| formula | case | method | remark | result |
|---|---|---|---|---|
| CH₃ adsorbed on Ru(0001) already carrying 2.9 CH₂CHCH₂ adsorbates per square nanometre | surface cell area 1.02 nm² | RPBE//rev-vdW-DF2 | the same calculation in rev-vdW-DF2 missed its lab check on clean surfaces | adsorption energy E_ads (negative = bound) -1.39 eV; change in adsorption energy relative to the clean surface (positive = weaker binding) 0.39 eV |
| decomposition of NH₃* into NH₂* and H* over Rh(211) with MeCp preadsorbed at 1.7 × 10¹⁴ cm⁻² | surface cell area 1.78 nm² | rev-vdW-DF2 | this method missed its lab check on clean surfaces' barriers; the layer has a lower arrangement that the search missed | intrinsic activation energy of the surface step, from the adsorbed reactant 0.95 eV; activation barrier for the back reaction starting from separately adsorbed products 1.51 eV |
| near-interfacial In_i defect in an a-Al₂O₃/a-InGa₃Zn₂O₈ stack | depth 1.7 Å in amorphous InGa₃Zn₂O₈ measured from interface 1, bonds to 5 O in the +3 charge state and to 3 O and 1 Zn in the +1 state | HISS | one site in one model; includes a wider rearrangement of the stack; not converged with the cell's size; the same calculation in HSE06 missed its lab check | spacing of the (q/q−1) and (q+1/q) charge transition levels, U_eff = ε(q/q−1) − ε(q+1/q), at q = +2 -0.91 eV |
| an O vacancy in amorphous Al-Sn-Zn oxide (Al:Sn:Zn = 1:2:4) | mean over sites | DD-PBE0 + transition-state theory with r²SCAN prefactors | a learned potential made the glass; not checked against measurements; in r2SCAN it would probably ionise first at most sites; a larger cell would probably lower r2SCAN's barrier at some sites | common logarithm of the vacancy jump frequency in s⁻¹ over the lowest barrier, charge state 0, at 100 °C -7.5; common logarithm of the vacancy jump frequency in s⁻¹ over the lowest barrier, charge state 0, at 250 °C -1.5; common logarithm of the vacancy jump frequency in s⁻¹ over the lowest barrier, charge state 0, at 400 °C 1.9 |